Computed values

formula  symmetry  method  remark  absorption threshold for vertical transitions at α = 1 μm⁻¹ [eV]  computed absorption onset energy minus bandgap [eV]  absorption threshold for vertical transitions at α = 10 μm⁻¹ [eV]  linear absorption coefficient (direct transitions, 589 nm) [per μm]  photovoltaic efficiency limit of a 0.5 μm film from direct optical transitions [%]
Ca5Ge3O11  P-1  r²SCAN shifted to the HSE06 gap  -  5.44  0.25  6.45  0.00  0.0
NbCs2O4H  Cmc21  r²SCAN shifted to the HSE06 gap  -  6.04  0.69  6.42  0.00  0.0
TaAgCl6  R-3  r²SCAN+rVV10 shifted to the HSE06 gap  -  3.11  0.04  3.18  0.00  3.4
PaF5  I4/m  r²SCAN+rVV10 shifted to the HSE06 gap  -  6.75  0.18  7.56  0.00  0.0
Ca4VF10  C2/m  r²SCAN+U shifted to the HSE06 gap  -  5.08  1.28  9.37  0.00  0.0
ZnSrRbBr5  C2/c  r²SCAN+rVV10 shifted to the HSE06 gap  -  5.16  0.08  5.82  0.00  0.0
FrLi3Te2  C2/m  r²SCAN+rVV10 shifted to the HSE06 gap  -  3.26  0.10  3.80  0.00  2.5
BaMo2O16P4  P21/c  r²SCAN+U shifted to the HSE06 gap  -  3.44  0.13  4.64  0.00  0.8
LiRhS2O8  C2/m  r²SCAN shifted to the HSE06 gap  -  3.78  0.41  4.96  0.00  0.5
Mg3Rb2F8  C2/m  r²SCAN shifted to the HSE06 gap  -  8.58  0.24  9.55  0.00  0.0
Rb2H4TeO6  C2/c  r²SCAN+rVV10 shifted to the HSE06 gap  -  5.15  0.37  6.17  0.00  0.0
FrK5I6  C2/m  r²SCAN+rVV10 shifted to the HSE06 gap  -  4.88  0.04  5.71  0.00  0.0
Pb2Rb3Br2Cl5  I4/mmm  r²SCAN+rVV10 shifted to the HSE06 gap  -  3.05  0.00  3.70  0.00  4.0
Pb4SeCl6  Cm  r²SCAN+rVV10 shifted to the HSE06 gap  -  3.07  0.22  3.65  0.00  4.1
PdHg2F4  Immm  r²SCAN+rVV10 shifted to the HSE06 gap  -  2.98  0.09  3.34  0.00  4.7
K2RbCsI4  P2/m  r²SCAN shifted to the HSE06 gap with spin–orbit coupling  -  4.65  0.03  5.46  0.00  0.0
U3PtCs2O12  R-3m  r²SCAN shifted to the HSE06 gap  -  3.41  0.44  3.63  0.00  1.9
AlP3O9  Cc  r²SCAN shifted to the HSE06 gap  -  8.74  0.89  9.71  0.00  0.0
CeBa2SbO6  C2/m  r²SCAN+U shifted to the HSE06 gap  -  4.18  0.95  7.01  0.00  0.2
rutile ZnF2  -  r²SCAN shifted to the HSE06 gap  -  7.21  1.05  8.09  0.00  0.0
BiAsO3  P21/c  r²SCAN shifted to the HSE06 gap with spin–orbit coupling  -  3.58  0.38  3.86  0.00  0.8
Ni(OH)2  Cm  r²SCAN+U shifted to the HSE06 gap  -  5.31  0.36  5.52  0.00  0.0
Tm2SmNa3Se6  C2/m  r²SCAN+rVV10 shifted to the HSE06 gap  4f levels left out  3.56  0.93  3.67  0.00  0.9
InErSrBr6  P-31c  r²SCAN+rVV10 shifted to the HSE06 gap  4f levels left out  4.13  0.24  4.34  0.00  0.0
PbAg2GeF8  P2/m  r²SCAN shifted to the HSE06 gap  -  4.37  0.57  6.35  0.00  0.0
BiK2F5  Pnma  r²SCAN shifted to the HSE06 gap  -  6.51  0.32  6.74  0.00  0.0
ZnSb2F12  P-1  r²SCAN+rVV10 shifted to the HSE06 gap  -  6.73  0.16  7.47  0.00  0.0
Rb2In2As2O7  P-3m1  r²SCAN shifted to the HSE06 gap  -  4.48  0.17  4.69  0.00  0.0
KSb2O8P  C2/c  r²SCAN shifted to the HSE06 gap  -  4.93  0.52  5.75  0.00  0.0
MgSr2BaBr8  P2/m  r²SCAN+rVV10 shifted to the HSE06 gap  -  5.31  0.20  6.16  0.00  0.0
C12H18N4O2  C2/c  r²SCAN+rVV10 shifted to the HSE06 gap  -  4.53  0.00  4.56  0.00  0.0
Cs2HgN2O6  C2/m  r²SCAN shifted to the HSE06 gap  -  4.49  0.29  4.53  0.00  0.0